Simulation summary

Al(CH$_3$CH(CH$_3$)O)(CH$_3$)$_2$* on Al-terminated γ-TiAl(110) was studied in rev-vdW-DF2 (remark: this method missed its lab check), where its adsorption energy (negative if bound) equals -1.90 eV and its formation energy (against Al(s), CH4(g), H2O(g) and H2(g)) equals 0.70 eV.
Within ωB97M-V//r2SCAN+rVV10, NH$_3$/a-Si$_3$N$_4$ (4.3 NH$_2$ nm⁻², 4.3 NH nm⁻²) (non-dissociative adsorption, θ = 0.86 nm⁻²) (remark: not checked against measurements; one small patch, and a learned potential made the glass; the surface is metastable, as it has a lower form) is found to have an adsorption energy (negative if bound) of -0.54 eV.